Computed values

Calculations on the reaction ZrHI3* → ZrI3* + H* on Al-terminated D023-ZrAl3(110) with r2SCAN+rVV10//rev-vdW-DF2 (remark: this method puts whole depositions too far uphill) yield a reaction energy (each species adsorbed separately) of 0.50 eV.

Calculations on one impact of a neutral 50 eV Ar atom on rearranged form of amorphous Si3N4 with NH2 and NH (incident at 75° from the normal, on a line that passes 0.93 Å from H 0.8 Å below the top and 1.55 Å from N 1.4 Å below the top, slab at 0 K, depths below the host's highest atom, negative above it) with r2SCAN molecular dynamics (remark: one trajectory, not a mean; a learned potential made the glass) yield a kinetic energy of the slab (at 22.6 fs) of 2.49 eV, a kinetic energy of the slab (at 27.2 fs) of 3.05 eV, a kinetic energy of the slab (at 54.4 fs) of 3.19 eV, a kinetic energy of the slab (at 81.6 fs) of 4.23 eV, a kinetic energy of the slab (at 108.7 fs) of 3.78 eV and a kinetic energy of the slab (at 135.8 fs) of 3.61 eV.

With binary-encounter-Bethe (BEB) theory on G0W0 levels//ωB97X-D3(BJ), we obtain for gaseous Ga(OAc)2 (name: bis(acetato)gallium) (remark: not checked against measurements) an electron energy at the peak of the ionization cross section of 88 eV.

With rev-vdW-DF2, we obtain for SiHCl3 adsorbed on Co/Si-terminated CoSi(100) precovered with 1.9 (EtCp) per nm² (1.56 nm² cell) (remark: this method missed its lab check on clean surfaces; it may split as it lands; a pose with a barely broken bond is lower; an adsorbed state may be short-lived; the clean surface's cell may differ in width; it binds differently on the clean surface) a change in adsorption energy from the clean surface (positive if weaker) of 0.60 eV.